Cs<sub>2</sub>CrP<sub>2</sub> in P-1 was studied in r²SCAN+rVV10, where its volume equals 31.9 A^3/atom.